Compound & System & Theory & Nuclear quadrupole coupling constant (NQCC) of gallium-69 [MHz] & η$_Q$ & ∫(ρ↑ − ρ↓) dV over the atom's Voronoi cell [electrons] & s-orbital spin population in the atom's PAW sphere [electrons] & p-projected spin magnetization within the atom's PAW sphere [electrons] & N$_d$↑ − N$_d$↓ in the atom's PAW sphere [electrons] \\
\hline
hexagonal GaN & phosphorus-iron pair (P$_\text{N}$–Fe$_\text{Ga}$), charge -1, spin 2, about Cs symmetry, nucleus: Ga with 4 N at 1.90 to 1.96 Å, 3.22 Å from the atom with the most spin, mean of 2 alike & hybrid DFT (HSE06) & -12.9 & 0.42 & 0.007 & 0.002 & 0.003 & 0.003 \\